Computed values

Cr2 Mn1 O8 Tl1 in C2/m by r²SCAN+U → formation energy -1.68 eV/atom
F11 Np2 Sr1 in Ibam by r²SCAN+U → formation energy -3.80 eV/atom
Ca3Mg2Pt3In in Amm2 by r2SCAN → formation energy -0.88 eV/atom
Cu8Au3 in C2/m by r2SCAN → formation energy -0.04 eV/atom
Co2 Si4 Y1 in Pnma by r2SCAN → formation energy -0.52 eV/atom
Ga1 Ge1 K1 O4 in P31c by r2SCAN → formation energy -2.01 eV/atom
Au3 Ba2 Ge1 in Pmm2 by r2SCAN → formation energy -0.74 eV/atom
Bi1 Ni2 S1 in I4̄2d by r2SCAN → formation energy -0.20 eV/atom
V2Ni8Pd in P-1 by r2SCAN → formation energy -0.09 eV/atom
Cm₂SnS₅ in Pbam by r2SCAN → formation energy -1.61 eV/atom
I1 Li2 Na3 O6 in C2/m by r2SCAN → formation energy -1.54 eV/atom
Hf1 Mg1 N2 in I4₁/amd by r2SCAN → formation energy -1.68 eV/atom
Au1 K3 Sn4 in Pmmn by r2SCAN → formation energy -0.39 eV/atom
Sr8SnBi5 in I-4 by r²SCAN+rVV10 → formation energy -1.02 eV/atom
Fe8 Ir1 Zr3 in R3m by r2SCAN → formation energy -0.21 eV/atom
ordered W₀.₅Mo₀.₅ in Imma by r2SCAN → formation energy 0.00 eV/atom